First-principles data

Formula	Functional	Energy above the binaries [meV per atom]
20 µm, 4×10¹⁵ cm⁻³ doped 2H-SiC drift layer	PBEsol	0.6
20 um, 2.8E16/cm3 doped 3C-C drift region	PBEsol	0.0
doped AlGa₃As₃P layer (d = 1.5 µm, N = 1·10¹⁵ cm⁻³)	PBEsol	18.3
Ga₂In₂As₃P system at a strain level of −1.2 percent	PBEsol	36.4